Simulation summary

We ran MACE-MPA-0 (machine-learned potential) on cubic Ir1 Sn8 Zn3 (Pm-3m, #221) and found that its shear modulus (Hill average) is 10.88 GPa, its Young's modulus (Hill average) is 30.59 GPa, its elastic constant C11 is 76.70 GPa, its elastic constant C12 is 42.39 GPa, its elastic constant C44 is 7.96 GPa and its Poisson's ratio (Hill average) is 0.405.